1T-Sc2CCl2 (P-3m1) was studied in r2SCAN+D3(BJ), where its wavenumber of the lowest-lying optical phonon at the Brillouin zone centre (negative if imaginary) equals 129.2 cm-1.
Within PBEsol, Rb2CaCl2I2 (No. 139) (at 3 GPa) is found to have a wavenumber of the lowest-lying optical phonon at the Brillouin zone centre (negative if imaginary) of 34.97 cm-1, a mean high-frequency relative permittivity of 3.316, a direction-averaged n(0) of 1.821 and a signed birefringence (nε − nω) of 0.054.